bare, unpassivated amorphous InGaZnO<sub>4</sub>, surface O atom (bonded to Ga and In; level with the surface's top heavy atom; one of 2 alike)
functional: PBEsol ΔSCF on r²SCAN+rVV10 geometries
remark: its lab check passed, but had no case like this; one small patch, and a learned potential made the glass
O 1s ionization potential (IP, relative to vacuum, aligned to one experimental line): 535.37 eV
ΔBE(O 1s) vs. the substrate peak: -0.71 eV

bare monoclinic HfO2(001), surface O atom (bonded to H and 2 Hf; donating an H bond to Cl; 0.1 Å above the adsorbate-free surface's top heavy atom) beside reacted HCl (split into Cl (on Hf) and H (on O)), coverage 0.95 per nm²
functional: HSE06 ΔSCF on r²SCAN+rVV10 geometries
remark: its lab check passed, but had no case like this; the surface is metastable, as it has a lower form; other products may be lower
oxygen 1s ionisation energy referred to the adsorbate-free surface's vacuum level after calibration against a single measured line: 537.51 eV
ΔBE(O 1s) vs. the substrate peak: 1.47 eV

amorphous Al<sub>2</sub>O<sub>3</sub> surface at a coverage of 7.2 OH per nm², surface O atom (bonded to H and Al, and to Al of the adsorbate; level with the adsorbate-free surface's top heavy atom) beside intact adsorbed AlMe2(OiPr), coverage 0.90 × 10¹⁴ cm⁻²
functional: HSE06 ΔSCF on r²SCAN+rVV10 geometries
remark: its lab check passed, but had no case like this; one small patch, and a learned potential made the glass; the surface is metastable, as it has a lower form; a bond of the surface opens
oxygen 1s ionisation energy referred to the adsorbate-free surface's vacuum level after calibration against a single measured line: 538.27 eV
ΔBE(O 1s) vs. the substrate peak: 2.28 eV

dried a-SiO<sub>2</sub> with strained, exposed Si atoms and 1.4 free OH groups per nm², O atom (bonded to C, and to Si of the surface) of intact adsorbed acetylacetone (enol), coverage 0.69 × 10¹⁴ cm⁻²
functional: PBEsol ΔSCF on r²SCAN+rVV10 geometries
remark: its lab check passed, but had no case like this; one small patch, and a learned potential made the glass; the surface is metastable, as it has a lower form; at best metastable, as a reacted form is lower
oxygen 1s ionisation energy referred to the adsorbate-free surface's vacuum level after calibration against a single measured line: 538.82 eV
ΔBE(O 1s) vs. the substrate peak: 0.64 eV

monoclinic HfO2(010) between Mo(110) electrodes, O atom (bonded to 4 Hf at 2.12 to 2.40 Å; 4.1 Å into the monoclinic HfO2(010) from the electrode's outer plane) in a stack
functional: r²SCAN ΔSCF
remark: atoms' shifts narrowly missed their lab check; one small model of the interface; the oxide's binding energies are probably too high
BE(O 1s) from the Fermi level after calibration against a single measured line: 531.06 eV

bare tetragonal SrTiO3(001), SrO-ended
functional: HSE06 ΔSCF on r²SCAN+rVV10 geometries
remark: its lab check passed, but had no case like this; the real surface's full reconstruction is left out
O 1s binding energy (interior line, about 4 Å deep, referenced to the vacuum level, calibrated to one measured line): 531.41 eV

gaseous 2,2,6,6-tetramethyl-3,5-heptanedione (enol) (Hthd), O atom (bonded to C; accepting an H bond from O), isolated molecule
functional: r²SCAN ΔSCF on r²SCAN+rVV10 geometries
O 1s ionization potential (IP, relative to vacuum, aligned to one experimental line): 536.96 eV
O 1s binding energy shift relative to O bonded to 2 H in gas-phase H<sub>2</sub>O: -2.94 eV
initial-state contribution to the O 1s core-level shift relative to O bonded to 2 H in gas-phase H<sub>2</sub>O: -0.41 eV
screening contribution to the O 1s binding energy shift with respect to O bound to 2 H atoms in gaseous H<sub>2</sub>O: -2.53 eV

TaN(100) (cubic, clean, distorted), O atom (bonded to O, and to Ta of the surface; one of 2 alike) of intact adsorbed O2, coverage 0.65 × 10¹⁴ cm⁻²
functional: RPBE ΔSCF on r²SCAN+rVV10 geometries
remark: its lab check passed, but had no case like this; the thin slab distorts; the surface is metastable, as it has a lower form; the slab is probably too thin, so it may be 0.4 eV off; at best metastable, as a reacted form is lower
O 1s core-electron binding energy (CEBE) from E<sub>F</sub> on a scale anchored to one measured line: 530.87 eV